Computed values

Calculations on (diisopropylamino)silane adsorbed on a full inhibitor layer of aniline (bound by aniline → C6H6N* + ½ H2; 1.9 per nm²) on bare Ru(0001) slab (1.57 nm² cell, gas at 10 Pa) with transition-state theory on rev-vdW-DF2//r²SCAN+rVV10 (remark: not checked against measurements; with estimated vibrations) yield a log10 of the equilibrium fractional coverage by the intact molecule at 250 °C, ignoring reactions of 0.0.

Calculations on MoO2Cl2 adsorbed on a full inhibitor layer of chlorotrimethylsilane (bound by SiMe3Cl → SiC3H9* + Cl*; 2.0 per nm²), less one molecule per cell, on bare Mo(110) slab (1.54 nm² cell, gas at 10 Pa) with transition-state theory on rev-vdW-DF2//r²SCAN+rVV10 (remark: not checked against measurements; with estimated vibrations) yield a log10 of the equilibrium fractional coverage by the intact molecule at 400 °C, ignoring reactions of 0.0.

Calculations on HfCl4 adsorbed on a full inhibitor layer of trimethoxy(phenyl)silane (bound by SiPh(OMe)3 + H* → SiC8H11O2* + CH4O; 2.5 per nm²), less one molecule per cell, on amorphous HfO2 with 6.7 OH per nm² (1.19 nm² cell, gas at 10 Pa) with transition-state theory on ωB97M-V//r²SCAN+rVV10 (remark: not checked against measurements; one patch of a glass that a learned potential made; the reference layer relaxed to a lower form; with estimated vibrations) yield a log10 of the equilibrium fractional coverage by the intact molecule at 250 °C, ignoring reactions of 0.0.

Calculations on RuO4 adsorbed on a full inhibitor layer of 1,2,4-triazole (bound by triazole + NH2* → C2H2N3* + NH3; 3.4 per nm²) on a-Si3N4 surface bearing 4.3 NH2 groups and 4.3 NH groups per nm² (1.16 nm² cell, gas at 10 Pa) with transition-state theory on r²SCAN+rVV10 (remark: not checked against measurements; one patch of a glass that a learned potential made; the slab has a lower form; with estimated vibrations) yield a log10 of the equilibrium fractional coverage by the intact molecule at 250 °C, ignoring reactions of -5.7.

With transition-state theory on optB88-vdW//r²SCAN+rVV10, we obtain for bis(cyclopentadienyl)ruthenium adsorbed on fluorine-terminated TiN(111) with fluorine on every site that the next nitrogen layer would occupy (0.93 nm² cell, gas at 10 Pa) (remark: not checked against measurements) a log10 of the equilibrium fractional coverage by the intact molecule at 250 °C, ignoring reactions of -7.3.

Calculations on tetraisopropoxohafnium adsorbed on a full inhibitor layer of acetic acid (bound by AcOH + OH* → C2H3O2* + H2O; 3.4 per nm²) on amorphous SiO2 with 4.1 OH per nm² (1.45 nm² cell, gas at 10 Pa) with transition-state theory on rev-vdW-DF2//r²SCAN+rVV10 (remark: not checked against measurements; one patch of a glass that a learned potential made; the slab has a lower form; with estimated vibrations) yield a log10 of the equilibrium fractional coverage by the intact molecule at 250 °C, ignoring reactions of -6.9.

Calculations on HfCl4 adsorbed on a full inhibitor layer of acetic acid (bound by AcOH + OH* → C2H3O2* + H2O; 5.4 per nm²), less one molecule per cell, on amorphous Al2O3 surface bearing 7.2 OH groups per nm² (1.11 nm² cell, gas at 10 Pa) with transition-state theory on optB88-vdW//r²SCAN+rVV10 (remark: not checked against measurements; one patch of a glass that a learned potential made; the reference layer relaxed to a lower form; the slab has a lower form; with estimated vibrations) yield a log10 of the equilibrium fractional coverage by the intact molecule at 250 °C, ignoring reactions of 0.0.

Calculations on MoO2Cl2 adsorbed on bare Pt(111) (1.07 nm² cell, gas at 10 Pa) with transition-state theory on rev-vdW-DF2//r²SCAN+rVV10 (remark: this method missed its lab check on desorption; its electronic state is in doubt; the adsorbed molecule has a nearly broken bond) yield a log10 of the equilibrium fractional coverage by the intact molecule at 250 °C, ignoring reactions of -2.9.